Calculated properties

[rVV10] tetragonal Ta2MnFe (1 1 0) in P4/mmm, no. 123, 8.6 Å film (remark: doubtful): work function = 4.97 eV
[rev-vdW-DF2] TaNbVW, (110) film, about 11 Å thick: work function = 4.90 eV
[GGA-PBEsol] tetragonal FeCoSn4 (1 0 0) in I422, no. 97, 6.3 Å film: work function = 4.18 eV
[r²SCAN] tetragonal YCuBi2 (1 0 1) in P4/nmm, no. 129, 8.1 Å film: work function = 4.02 eV
[WC] monoclinic Sr2Bi2O2Te3 (0 1 0) in C2/m, no. 12, 6.4 Å film: work function = 3.99 eV
[DFT-LDA] monoclinic ordered HfS0.5Te1.5 in C2/m, no. 12, two-dimensional (2D) nanosheet, 2 layers: work function = 5.03 eV
[r²SCAN] tetragonal Mn2Au3Al (1 1 0) in P4mm, no. 99, 4.8 Å film: work function = 4.59 eV
[HISS+SOC] cubic Nb3Ga2C (0 0 1) in P4_132, no. 213, 3.5 Å film (remark: doubtful): work function = 3.96 eV